According to optB88-vdW//r2SCAN+rVV10, the reaction O-[C4H12NSi]* + MoO2Br2 → O-MoOBr2(O[C4H12NSi])* at a full inhibitor layer of bis(dimethylamino)dimethylsilane (bound by SiMe2(NMe2)2 + H* → SiC4H12N* + C2H7N; 2.1 per nm²), less one molecule per cell, on amorphous SiO2 surface with an OH density of 4.1 nm⁻² (surface cell area 1.45 nm²) (remark: not checked against measurements; one patch of a glass that a learned potential made; the reference layer relaxed to a lower form; the slab has a lower form) has a reaction energy from the separated reactants to the adsorbed products of -0.63 eV.
At the r2SCAN+rVV10 level, the etch step H(g) → H (on the site's neighbour Si), with none of the surface's bonds parted (the first reaction of H• near the Si-Si back bond of (*Si)2SiH2; once the site has reacted with 1 H2) on H-terminated Si0.5Ge0.5(100)-(2×1) with one H per dimer atom (at a site with one Si that starts bonded to Si at 2.35, Si at 2.36, Si at 2.39 and Ge at 2.41 Å, 1.22 nm² cell) (remark: not checked against measurements; one random arrangement of the alloy) shows an E(product) − E(separated reactants) of -0.80 eV.
At the RPBE//rev-vdW-DF2 level, the reaction cyclo[C(CH2CH3)(O)CHCHCHCH]* + O* → cyclo[C(CH2CH3)(O)CHCCHCH]* + OH* on Rh(211) (remark: not checked against measurements) shows a ΔE of reaction with adsorbates at infinite separation of 0.52 eV.
According to rev-vdW-DF2, the surface reaction CH3NH_ads → CH2NH_ads + H_ads on single-crystal Ru(10-15) (remark: not checked against measurements) has a ΔE of reaction with adsorbates at infinite separation of -0.17 eV.
At the rev-vdW-DF2 level, the reaction H2O* + Cl* → HCl* + OH* on Al-terminated Al3Ti(110) (remark: not checked against measurements) shows a ΔE of reaction with adsorbates at infinite separation of 0.40 eV.
At the rev-vdW-DF2 level, the surface reaction W(C2H5)F_ads → W(C2H5)_ads + F_ads on single-crystal W(110) (remark: this method puts whole depositions too far uphill) shows a ΔE of reaction with adsorbates at infinite separation of 0.82 eV.
At the rev-vdW-DF2 level, the reaction Zn(C2H5)2* → Zn(C2H5)* + C2H5* on Mo(110) (remark: this method puts whole depositions too far uphill) shows a ΔE of reaction with adsorbates at infinite separation of -0.85 eV.
At the r2SCAN+rVV10//rev-vdW-DF2 level, F atom transfer from adsorbed SiF3N(CH3)2 to the Si-terminated (112) surface of tetragonal WSi2, leaving SiF2N(CH3)2* (remark: not checked against measurements) shows a ΔE of reaction with adsorbates at infinite separation of -1.28 eV.
At the HSE06-D3(BJ)//r2SCAN+rVV10 level, the etch step F2(g) → 2 F (together on 1 Hf) (F2 breaking its F-F bond) on adsorbate-free amorphous HfO2 (1.19 nm² supercell) (remark: not checked against measurements; one patch of a glass that a learned potential made) shows an E(product) − E(separated reactants) of -3.70 eV.
At the rev-vdW-DF2 level, CH3CNCH2* dissociation to CH3CNCH* + H* on Ni-terminated δ-Ni2Si(100) (cell axes ordered b < a < c) (remark: not checked against measurements) shows a ΔE of reaction with adsorbates at infinite separation of 0.44 eV.
According to r2SCAN+rVV10//rev-vdW-DF2, the surface reaction CH3CH_ads → CH3_ads + CH_ads over Ir(211) (remark: not checked against measurements) has a ΔE of reaction with adsorbates at infinite separation of -0.50 eV.
At the rev-vdW-DF2 level, the dissociation of adsorbed Al(N(CH3)2)2 into adsorbed Al(N(CH3)2) and N(CH3)2 on Al/Ir-terminated IrAl(110) (remark: this method puts whole depositions too far uphill) shows a ΔE of reaction with adsorbates at infinite separation of 0.54 eV.
At the optB88-vdW//rev-vdW-DF2 level, the reaction TiCpCl3* + Si* → TiCpCl2* + SiCl* on Si-terminated C49-TiSi2(021) (axes a < c < b) (remark: this method puts whole depositions too far uphill; the surface itself rearranges) shows a ΔE of reaction with adsorbates at infinite separation of -1.66 eV.
At the r2SCAN+rVV10 level, the reaction O-H* + MoCl5 → O-MoCl4* + HCl at a full inhibitor layer of bis(dimethylamino)dimethylsilane (bound by SiMe2(NMe2)2 + H* → SiC4H12N* + C2H7N; 1.8 per nm²) on amorphous Al2O3 surface with an OH density of 7.2 nm⁻² (surface cell area 1.11 nm²) (remark: not checked against measurements; one patch of a glass that a learned potential made; the slab has a lower form) shows a reaction energy from the separated reactants to the adsorbed products of -1.07 eV and a ΔEr for non-interacting reactants going to non-interacting products of -1.06 eV.
At the rev-vdW-DF2 level, the reaction Mo(NH3)* → Mo* + NH3* on Mo/N-terminated β-Mo2N(001) (remark: this method puts whole depositions too far uphill; the program warned about an electronic state) shows a ΔE of reaction with adsorbates at infinite separation of 0.13 eV.
At the RPBE//rev-vdW-DF2 level, the surface reaction CHCHC(CHC)CHCH_ads → CHCHC(CHC)CHC_ads + H_ads on single-crystal Co(0001) (remark: not checked against measurements) shows a ΔE of reaction with adsorbates at infinite separation of 0.04 eV.
According to optB88-vdW//rev-vdW-DF2, the surface reaction SiH2N(C(CH3)(NCH3))(CH3)(ads) → Me-amd(ads) + SiH2(ads) on CoSi(100) (Co/Si termination) (Me-amd: N,N'-dimethylacetamidinate) (remark: not checked against measurements) has a ΔE of reaction with adsorbates at infinite separation of 0.01 eV.
According to RPBE//rev-vdW-DF2, H atom transfer from adsorbed CH3CH2CH2 to the Si-terminated (112) surface of tetragonal MoSi2, leaving CH3CHCH2* (remark: not checked against measurements) has a ΔE of reaction with adsorbates at infinite separation of 0.40 eV.
According to RPBE//r2SCAN+rVV10, the reaction Pb (adatom) + Si (top layer) → Pb (top layer) + Si (adatom) (an adatom's exchange into the top layer) on clean Si(001)-2×1 at an in-plane strain of +3.0% (2.51 nm² supercell) (remark: not checked against measurements) has a reaction energy, E(products) − E(reactants) of 0.47 eV.
At the r2SCAN+rVV10//rev-vdW-DF2 level, the reaction AlH3(N(CH3)3)* → AlH3* + N(CH3)3* on Al-terminated RuAl(100) (remark: this method puts whole depositions too far uphill) shows a ΔE of reaction with adsorbates at infinite separation of 0.17 eV.
At the optB88-vdW//rev-vdW-DF2 level, Al(CH3CH(CH2)CH3)2(Me-amd)* → Al(CH3CH(CH2)CH3)2* + Me-amd* on the Al/Ni-terminated NiAl(110) surface (Me-amd: N,N'-dimethylacetamidinate) (remark: this method puts whole depositions too far uphill) shows a ΔE of reaction with adsorbates at infinite separation of -0.02 eV.
According to rev-vdW-DF2//r2SCAN+rVV10, the reaction C4H9S* + NH3 → BuSH + NH2* at a full inhibitor layer of butanethiol (bound by BuSH → C4H9S* + ½ H2; 6.1 per nm²) on bare Cu(111) (1.48 nm² cell) (remark: r2SCAN+rVV10 missed its lab check on layers' densities and losses) has a reaction energy from the separated reactants to the adsorbed products of 1.51 eV, a ΔEr for non-interacting reactants going to non-interacting products of 2.21 eV and an E_des of the gaseous product of 0.70 eV.
At the r2SCAN+rVV10//rev-vdW-DF2 level, the reaction CH3CC* → CH2CC* + H* on N-terminated ε-TaN(10-11) (remark: not checked against measurements) shows a ΔE of reaction with adsorbates at infinite separation of -0.80 eV.
At the optB88-vdW//rev-vdW-DF2 level, loss of one Cl atom from adsorbed SiBrCl3 to the surface, forming SiBrCl2* and Cl*, on Si-terminated TaSi2(10-12) (remark: not checked against measurements) shows a ΔE of reaction with adsorbates at infinite separation of -1.05 eV.